First-principles data

Ca1 Mg5 Se6 [C2/m], ε$_{biax}$ = +1.6% in the (100) plane, all other strains zero | r²SCAN | hole eff. mass (directional harmonic avg.) 0.435 mₑ | E$_{strained}$ − E$_{unstrained}$ 5.019 meV per atom | ⟨σ$_∥$⟩ (tension positive) 2.326 GPa
lithium tetraselenophosphate [Pmn2$_1$], ε$_{biax}$ = -2.4% in the (010) plane, all other strains zero | HISS (remark: doubtful) | hole eff. mass (directional harmonic avg.) 1.137 mₑ
lithia [Pnma], external pressure of 8 GPa | r²SCAN | hole eff. mass (directional harmonic avg.) 1.541 mₑ
C$_4$H$_{10}$NO$_5$Re [Pca2$_1$] | r2SCAN+D3(BJ) (remark: doubtful) | hole eff. mass (directional harmonic avg.) 8.720 mₑ
Be4 Hg1 S1 Se4 [R3m] | r²SCAN | hole eff. mass (directional harmonic avg.) 0.501 mₑ
cubic potassium hexabromotellurate, -3% [001] uniaxial strain | GGA-PBEsol | hole eff. mass (directional harmonic avg.) 1.142 mₑ | E$_{strained}$ − E$_{unstrained}$ 1.144 meV per atom | uniaxial stress (tension positive) -0.344 GPa
C4H10Se [P1], on the lattice of C4H10S | LDA | hole eff. mass (directional harmonic avg.) 2.880 mₑ
Bi1 Na1 O6 Sn2 [Cmm2] | BLYP (remark: doubtful) | hole eff. mass (directional harmonic avg.) 1.775 mₑ
Sr4Li3AgTe4F4 [I-42m], -1% uniaxial strain along [110] | GGA-PBEsol (remark: doubtful) | hole eff. mass (directional harmonic avg.) 0.521 mₑ
Hg1 Mg1 S2 [C2/c] | SCAN+rVV10 | hole eff. mass (directional harmonic avg.) 0.800 mₑ
Al3B4N7 [R3m] | GGA-PBEsol | hole eff. mass (directional harmonic avg.) 0.955 mₑ
LiCrSe2 [R-3m] | r²SCAN | hole eff. mass (directional harmonic avg.) 0.789 mₑ | largest on-site spin moment 3.156 Bohr magnetons
A-lanthanum(III) oxide, +2% [11-20] uniaxial strain | WC (remark: doubtful) | hole eff. mass (directional harmonic avg.) 1.483 mₑ
H3 Li3 Mo1 O3 [R3] | r²SCAN (remark: doubtful) | hole eff. mass (directional harmonic avg.) 3.319 mₑ
lead-tin yellow type I [Pnma] | r²SCAN | hole eff. mass (directional harmonic avg.) 2.159 mₑ
C$_8$H$_7$ClO$_2$Ru [P-1] | HSE06+D3(BJ) (remark: doubtful) | hole eff. mass (directional harmonic avg.) 7.915 mₑ
chalcostibite CuSbS2 [Pnma], at 1.5 GPa | r²SCAN | hole eff. mass (directional harmonic avg.) 3.859 mₑ
C2 N2 O6 S2 [C2/c], external pressure of 3 GPa | HISS (remark: doubtful) | hole eff. mass (directional harmonic avg.) 5.527 mₑ
Bi2 P1 S2 [C2/m] | r²SCAN | hole eff. mass (directional harmonic avg.) 0.280 mₑ | median photon energy of the optical transitions 3.426 eV
Ge3 O8 Pb1 [C2/m], -1.6% [010] uniaxial strain | GGA-PBEsol | hole eff. mass (directional harmonic avg.) 1.464 mₑ | E$_{strained}$ − E$_{unstrained}$ 2.864 meV per atom | uniaxial stress (tension positive) -5.412 GPa
Hf2 N2 O1 [C2/m], under biaxial strain of -2% in the (001) plane | GGA-PBEsol | hole eff. mass (directional harmonic avg.) 0.827 mₑ | E$_{strained}$ − E$_{unstrained}$ 13.40 meV per atom | ⟨σ$_∥$⟩ (tension positive) -9.320 GPa
Cl1 F1 Rb1 [I4/mmm] | r²SCAN (remark: doubtful) | hole eff. mass (directional harmonic avg.) 3.725 mₑ
Cd2 In1 K1 S4 [I-42m] | r²SCAN (remark: doubtful: it relaxed to a cell whose proportions differ from the given one's by over 8%) | hole eff. mass (directional harmonic avg.) 0.687 mₑ | Hill-averaged shear modulus G$_H$ 9.03 GPa | E$_{Hill}$ 24.83 GPa | single-crystal elastic constant C11 84.28 GPa | single-crystal elastic constant C12 47.70 GPa
C32H30O8S2 [P-1], at 1.5 GPa | r2SCAN+D3(BJ) (remark: doubtful: the cell isn't fully relaxed) | hole eff. mass (directional harmonic avg.) 5.796 mₑ